DFT results

Formula  System  Method  Remark  Result
bare Co(0001)  reaction Mo(cht)(CO)3 → Mo(cht)(CO)2* + CO* (Mo(cht)(CO)3 = tricarbonyl(cycloheptatriene)molybdenum), 0.84 nm² cell  r2SCAN+rVV10  this method missed its lab check on barriers  activation barrier (from the adsorbed state) 0.16 eV; transition-state energy (relative to the separated reactants) -2.72 eV
amorphous HfO2 with 6.7 OH per nm²  reaction O-H* + Mo(NMe2)4 → O-Mo(NMe2)3* + HNMe2 (Mo(NMe2)4 = tetrakis(dimethylamido)molybdenum), 1.19 nm² cell  optB88-vdW//r2SCAN+rVV10  r2SCAN+rVV10 missed its lab check on barriers; a spin crossing wasn't calculated; a structure isn't fully relaxed; its electronic state is in doubt; one patch of a glass that a learned potential made; the path was followed in a higher electronic state  activation barrier (from the adsorbed state) 0.17 eV
clean (110) facet of W  reaction C8H10N* + H2 → PhNMe2 + H* at a full inhibitor layer of N,N-dimethylaniline (bound by PhNMe2 → C8H10N* + ½ H2; 2.0 per nm²), 1.48 nm² cell  r2SCAN+rVV10  this method missed its lab check on layers' densities and losses  activation barrier (from the adsorbed state) 0.40 eV; transition-state energy (relative to the separated reactants) 0.33 eV; largest barrier from a minimum on the path itself 1.86 eV
bare NiSi(010), in the setting Pnma, whose b is the shortest axis  reaction MoO2Cl2 → MoOCl2* + O*, 1.13 nm² cell  r2SCAN+rVV10  this method missed its lab check on barriers; a structure isn't fully relaxed; includes a rearrangement of the surface; other bonds change too; the adsorbed molecule has a nearly broken bond; the slab has a lower form  activation barrier (from the adsorbed state) 1.53 eV
bare Ru(0001)  reaction [C5H14NSi]* + Cu(hfac)2 → hfac* + [C5H14NSi]Cu(hfac)* (Cu(hfac)2 = bis(hexafluoroacetylacetonato)copper) at a full inhibitor layer of (dimethylamino)trimethylsilane (bound by SiMe3(NMe2) → SiC5H14N* + ½ H2; 1.9 per nm²), 1.57 nm² cell  rev-vdW-DF2//r2SCAN+rVV10  not checked against measurements; from a constrained structure, not a true saddle; the adsorbed precursor is ionized, so this holds only at about one per cell  activation barrier (from the adsorbed state) 1.12 eV
bare cubic TaN(100), distorted  reaction HfCpCl3 → C5H4Cl3Hf* + H* (by C-H scission, with the H going to the surface's N; HfCpCl3 = trichloro(cyclopentadienyl)hafnium), 1.54 nm² cell  optB88-vdW//r2SCAN+rVV10  r2SCAN+rVV10 missed its lab check on barriers; a structure isn't fully relaxed; its electronic state is in doubt; the ideal slab's distortion is peculiar to this cell  activation barrier (from the adsorbed state) 1.40 eV; transition-state energy (relative to the separated reactants) -1.91 eV
amorphous WO3 with 4.1 OH per nm² (a model of tungsten's native oxide), carrying the product of O-H* + Ru(EtCp)(dmpd) → O-Ru(EtCp)* + Hdmpd  reaction Ru(EtCp)* + H2 → RuH(EtCp)* + H* (with that H on an atom that held the fragment), 1.46 nm² cell  r2SCAN+rVV10  not checked against measurements; one patch of a glass that a learned potential made; the adsorbed and transition states count from slightly different forms of the surface; the precursor's own reaction is doubtful; the reference surface relaxed to a lower form  activation barrier (from the adsorbed state) 1.31 eV
hydroxylated rutile SnO2(110) carrying 4.7 terminal OH per nm² and 4.7 bridging OH per nm²  reaction O-H* + RuCp2 → O-Ru(C5H5)* + CpH (RuCp2 = bis(cyclopentadienyl)ruthenium), 1.29 nm² cell  rev-vdW-DF2//r2SCAN+rVV10  r2SCAN+rVV10 missed its lab check on barriers; an electron probably moves on adsorption; other bonds change too; sensitive to the slab's thickness  activation barrier (from the adsorbed state) 1.69 eV
2×1 reconstruction of Si(100) with one OH and one H coadsorbed on each dimer and OH at the same end of every dimer in a row  reaction Si-H* + Ru(tmm)(CO)3 → Si-Ru(CO)3(tmm·H)* (Ru(tmm)(CO)3 = tricarbonyl(trimethylenemethane)ruthenium), 1.18 nm² cell  r2SCAN+rVV10  this method missed its lab check on barriers; from a constrained structure, not a true saddle  activation barrier (from the adsorbed state) 1.66 eV; transition-state energy (relative to the separated reactants) 1.09 eV
clean (111) facet of Rh  reaction SiMe3(NMe2) → SiMe3* + NMe2* (SiMe3(NMe2) = (dimethylamino)trimethylsilane), 0.99 nm² cell  optB88-vdW//r2SCAN+rVV10  r2SCAN+rVV10 missed its lab check on barriers; from a constrained structure, not a true saddle; its electronic state is in doubt; r2SCAN+rVV10's magnetism here may be an artefact  activation barrier (from the adsorbed state) 0.26 eV; transition-state energy (relative to the separated reactants) -1.01 eV
native cobalt oxide, modelled as wurtzite CoO(0001) with 5.7 bridging OH/nm²  reaction HfCp2Me2 → Hf(C5H5)2Me* + Me* (HfCp2Me2 = bis(cyclopentadienyl)dimethylhafnium), 1.40 nm² cell  optB88-vdW//r2SCAN+rVV10  r2SCAN+rVV10 missed its lab check on barriers; a lower path may exist; this method nearly closes the oxide's gap  activation barrier (from the adsorbed state) 0.29 eV; transition-state energy (relative to the separated reactants) -0.58 eV
a-SiO2 substrate with 4.1 Si-CH3 sites per square nanometre  reaction Mo(PhEt)2 → Mo(PhEt)* + PhEt (Mo(PhEt)2 = bis(ethylbenzene)molybdenum), 1.45 nm² cell  rev-vdW-DF2//r2SCAN+rVV10  r2SCAN+rVV10 missed its lab check on barriers; a higher saddle may lie on the way; a lower path may exist; an unconfirmed saddle; may include the release of crowding strain; one patch of a glass that a learned potential made; the slab may have a lower form  activation barrier (from the adsorbed state) 1.67 eV; transition-state energy (relative to the separated reactants) 1.03 eV
hydroxylated monoclinic ZrO2(-111), with 4.5 bridging OH per nm², carrying the product of O-H* + RuCpEt(CO)2 → O-RuEt(CO)2* + CpH  reaction RuEt(CO)2* + H2 → RuH(CO)2* + C2H6, 1.33 nm² cell  r2SCAN+rVV10  not checked against measurements; a higher saddle may lie on the way; the reference surface relaxed to a lower form  activation barrier (from the adsorbed state) 0.57 eV; transition-state energy (relative to the separated reactants) 0.49 eV
CoSi2(111) terminating in a Si-Co-Si sandwich layer, without adsorbates  reaction C4H9S* → C4H8 + SH* at a full inhibitor layer of butanethiol (bound by BuSH → C4H9S* + H*; 3.6 per nm²), 1.10 nm² cell  r2SCAN+rVV10  this method missed its lab check on layers' densities and losses; a higher saddle may lie on the way; a structure isn't fully relaxed  activation barrier 1.59 eV
bare TiN(100) slab  reaction C5H9O2* + H2 → tBuCOOH + H* at a full inhibitor layer of pivalic acid (bound by tBuCOOH → C5H9O2* + ½ H2; 3.9 per nm²), 1.78 nm² cell  RPBE//r2SCAN+rVV10  r2SCAN+rVV10 missed its lab check on layers' densities and losses; a higher saddle may lie on the way; the reference surface relaxed to a lower form  activation barrier (from the adsorbed state) 1.66 eV; transition-state energy (relative to the separated reactants) 1.87 eV
amorphous MoO3 with 4.1 OH per nm² (a model of molybdenum's native oxide), carrying the product of O-H* + MoO2(acac)2 → O-MoO2(acac)* + Hacac  reaction MoO2(acac)* + H2 → (MoO2(acac)·H2)* (with its H-H bond parted), 1.46 nm² cell  r2SCAN+rVV10  not checked against measurements; from a constrained structure, not a true saddle; one patch of a glass that a learned potential made; the precursor's own reaction is doubtful  activation barrier (from the adsorbed state) 1.85 eV; transition-state energy (relative to the separated reactants) 1.77 eV
amorphous Si3N4 with 4.3 NH2 and 4.3 NH per nm², carrying the product of RuCpEt(CO)2 → RuC9H10O2* (with new covalent bonds)  reaction Ru(C5H5)Et(CO)2* + H2 → RuH(C5H5)(CO)2* + C2H6, 1.16 nm² cell  rev-vdW-DF2//r2SCAN+rVV10  not checked against measurements; a higher saddle may lie on the way; an approximate top, which may be no true saddle; its edge-sharing tetrahedra may be unusually reactive; one patch of a glass that a learned potential made; the adsorbed and transition states count from slightly different forms of the surface; the reference surface relaxed to a lower form; the slab has a lower form  activation barrier (from the adsorbed state) 1.88 eV
clean (111) facet of Cu  reaction MoO2(acac)2 → MoO2(acac)* + acac* (MoO2(acac)2 = bis(acetylacetonato)dioxomolybdenum), 1.48 nm² cell  r2SCAN+rVV10  this method missed its lab check on barriers; a higher saddle may lie on the way; crowded by its periodic images; the saddle may be that of another motion  activation barrier (from the adsorbed state) 1.37 eV; transition-state energy (relative to the separated reactants) -0.82 eV
Cu2O(100) with 5.6 bridging OH per nm² (a model of copper's native oxide), carrying the product of O-H* + Ru(EtCp)(NC4H4) → O-Ru(EtCp)* + pyrrole  reaction Ru(EtCp)* + H2 → RuH(EtCp)* + H* (with that H on an atom that held the fragment), 1.43 nm² cell  r2SCAN+rVV10  not checked against measurements; a lower path may exist; the precursor's own reaction is doubtful  activation barrier (from the adsorbed state) 1.02 eV; transition-state energy (relative to the separated reactants) 0.90 eV
a-TiO2 (4.1 OH nm⁻²) bearing O-Ru(cymene)(chd·H)* from O-H* + Ru(cymene)(chd) → O-Ru(cymene)(chd·H)*  reaction Ru(cymene)(chd·H)* + H2 → RuH(cymene)* + chd·H2, 1.46 nm² cell  rev-vdW-DF2//r2SCAN+rVV10  not checked against measurements; a lower path may exist; an approximate top, which may be no true saddle; one patch of a glass that a learned potential made  activation barrier (from the adsorbed state) 1.12 eV; transition-state energy (relative to the separated reactants) 1.04 eV
amorphous RuO2 film on Ru(0001) bearing 3.8 OH/nm² (model of the native oxide on Ru)  reaction RuCp2 → C10H9Ru* + H* (by C-H scission; RuCp2 = bis(cyclopentadienyl)ruthenium), 1.57 nm² cell  r2SCAN+rVV10  this method missed its lab check on barriers; a higher saddle may lie on the way; a lower path may exist; one patch of a glass that a learned potential made  activation barrier (from the adsorbed state) 1.76 eV; transition-state energy (relative to the separated reactants) 0.65 eV
Si0.5Ge0.5(100), with OH on each dimer's Si and H on its Ge, on alternate sides of the row  reaction HfCl4 → HfCl3* + Cl* (opening one of the surface's Si-Si bonds), 1.22 nm² cell  rev-vdW-DF2//r2SCAN+rVV10  r2SCAN+rVV10 missed its lab check on barriers; a lower path may exist; one random arrangement of the alloy  activation barrier (from the adsorbed state) 2.56 eV; transition-state energy (relative to the separated reactants) 1.51 eV
amorphous InGaZnO4 with 6.9 OH per nm²  reaction HfCp(NMe2)3 → Hf(C5H5)(NMe2)2* + NMe2* (with further changes of bonds; HfCp(NMe2)3 = (cyclopentadienyl)tris(dimethylamido)hafnium), 1.16 nm² cell  HSE06-D3(BJ)//r2SCAN+rVV10  r2SCAN+rVV10 missed its lab check on barriers; a lower path may exist; crowded by its periodic images; one patch of a glass that a learned potential made; the slab has a lower form  activation barrier (from the adsorbed state) 1.29 eV; transition-state energy (relative to the separated reactants) -1.18 eV
bare C54-TiSi2(001) slab  reaction C5H4N* + H2O → pyridine + OH* at a full inhibitor layer of pyridine (bound by pyridine → C5H4N* + H*; 3.8 per nm²), 1.57 nm² cell  rev-vdW-DF2//r2SCAN+rVV10  r2SCAN+rVV10 missed its lab check on layers' densities and losses; the slab has a lower form  activation barrier (from the adsorbed state) 0.74 eV; transition-state energy (relative to the separated reactants) 0.34 eV